Calculated properties

C2/m CuAl(001) on R-3m RbLaS2(0001), fit 2
functional: r2SCAN+rVV10 with HSE06 band edges
remark: this method failed a lab check: a barrier's change between two metals on one substrate
Schottky barrier Φ<sub>n</sub>: 3.06 eV
Schottky barrier Φ<sub>p</sub>: 0.366 eV

WSe2 on ZrSe3
functional: HSE06 with r2SCAN's spin-orbit shift
calculated E<sub>g</sub>(bottom layer): 1.22 eV
calculated E<sub>g</sub>(top layer): 1.72 eV

SiC(110) [F-43m]/ZnGeP<sub>2</sub>(110) interface
functional: r2SCAN+rVV10 with HSE06 band edges
ΔE<sub>v</sub> (film relative to the substrate): -1.04 eV
ΔE<sub>c</sub> (film relative to the substrate): -0.679 eV

1L-BiOCl/1L-InSe
functional: r2SCAN+rVV10
binding energy E<sub>b</sub>: 11.1 meV/Å^2
interlayer separation: 3.42 angstrom
interlayer dipole step: -0.0389 eV

YOBr on SnSe2
functional: HSE06 with r2SCAN's spin-orbit shift
calculated E<sub>g</sub>(bottom layer): 1.45 eV
calculated E<sub>g</sub>(top layer): 5.89 eV

PtCoO<sub>2</sub>(0001)/Ge<sub>2</sub>Sb<sub>2</sub>Te<sub>5</sub>(0001) interface
functional: r2SCAN+rVV10 with HSE06 band edges
remark: this method failed a lab check: a barrier's change between two metals on one substrate
Schottky barrier Φ<sub>n</sub>: 0.0135 eV
Schottky barrier Φ<sub>p</sub>: 0.319 eV

film of LiRhO<sub>2</sub>(0001) on AgCl(110)
functional: r2SCAN+rVV10
interface separation energy: 0.993 J/m2
minimum distance across the interface d<sub>min</sub>: 2.15 angstrom
dipole potential step across the interface: -2.60 eV

HfSe<sub>3</sub>(001)/CuAlS<sub>2</sub>(110) interface
functional: r2SCAN+rVV10 with HSE06 band edges
ΔE<sub>v</sub> (film relative to the substrate): 0.584 eV
ΔE<sub>c</sub> (film relative to the substrate): -1.72 eV

film of GeSe(001) on cubic ZnS(110)
functional: r2SCAN+rVV10
interface separation energy: 0.397 J/m2
minimum distance across the interface d<sub>min</sub>: 2.67 angstrom
dipole potential step across the interface: -0.696 eV

LaSeF(10-10)/Si(100) interface, coincidence cell 2
functional: r2SCAN+rVV10 with HSE06 band edges
ΔE<sub>v</sub> (film relative to the substrate): -1.37 eV
ΔE<sub>c</sub> (film relative to the substrate): -0.0414 eV

film of Li(100) on Al<sub>2</sub>TiO<sub>5</sub>(011)
functional: r2SCAN+rVV10
remark: this method failed a lab check: work of separation
interface separation energy: 1.05 J/m2

film of LiAlSi(100) on Ca<sub>4</sub>P<sub>2</sub>O(101)
functional: r2SCAN+rVV10
interface separation energy: 1.58 J/m2
minimum distance across the interface d<sub>min</sub>: 2.39 angstrom
dipole potential step across the interface: 1.61 eV

film of ZrN(100) on HfRu(100)
functional: r2SCAN+rVV10
interface separation energy: 5.33 J/m2
minimum distance across the interface d<sub>min</sub>: 2.12 angstrom
ΔΦ (film relative to the substrate): -1.92 eV

film of Ag(111) on SrZnO<sub>2</sub>(001)
functional: r2SCAN+rVV10
remark: this method failed a lab check: work of separation
interface separation energy: 1.09 J/m2

Ti3SnO8 (P2), (10-1) surface
functional: r2SCAN
specific surface energy: 1.36 J/m2

HfSi contact on InP(110)
functional: r2SCAN
interfacial energy σ: 0.797 J/m2

InGaAs (In fraction 0.125)/Al<sub>0.8125</sub>Ga<sub>0.1875</sub>As<sub>0.75</sub>Sb<sub>0.25</sub> heterostructure grown on GaAs(001)
functional: HSE06 + SOC
ΔE<sub>c</sub> (second layer relative to the first layer): 0.281 eV
ΔE<sub>v</sub> (first layer relative to the second layer): 0.0494 eV
calculated E<sub>g</sub>(first layer): 1.09 eV
calculated E<sub>g</sub>(second layer): 1.42 eV

film of IrGe(001) on trigonal La<sub>2</sub>O<sub>3</sub>(01-11)
functional: r2SCAN+rVV10
minimum distance across the interface d<sub>min</sub>: 1.90 angstrom
dipole potential step across the interface: 1.98 eV

AlNb/amorphous Al<sub>2</sub>O<sub>3</sub> interface
functional: r2SCAN
remark: a learned potential made the glass; this method failed a lab check: effective work function on HfO₂
effective work function: 3.82 eV

I4/mmm MoSi2(001) on P4/nmm BaZrN2(001)
functional: r2SCAN+rVV10 with HSE06 band edges
remark: this method failed a lab check: a barrier's change between two metals on one substrate
Schottky barrier Φ<sub>n</sub>: 1.65 eV
Schottky barrier Φ<sub>p</sub>: 0.332 eV

In contact on In<sub>2</sub>AsP(001)
functional: r2SCAN
interfacial energy σ: 0.371 J/m2

In0.1875Al0.125Ga0.6875As/In0.25Al0.25Ga0.5As0.9375Sb0.0625 on GaAs(001)
functional: HSE06 + SOC
ΔE<sub>c</sub> (second layer relative to the first layer): 0.0634 eV
ΔE<sub>v</sub> (first layer relative to the second layer): -0.0719 eV
calculated E<sub>g</sub>(first layer): 1.23 eV
calculated E<sub>g</sub>(second layer): 1.22 eV

GaN/In<sub>0.1875</sub>Al<sub>0.4375</sub>Ga<sub>0.375</sub>N heterostructure grown on GaN(10−10)
functional: HSE06 + SOC
ΔE<sub>c</sub> (second layer relative to the first layer): -0.0466 eV
calculated E<sub>g</sub>(first layer): 3.22 eV
calculated E<sub>g</sub>(second layer): 3.28 eV

film of LaS(100) on WS<sub>2</sub>(0001)
functional: r2SCAN+rVV10
minimum distance across the interface d<sub>min</sub>: 3.09 angstrom
dipole potential step across the interface: -2.36 eV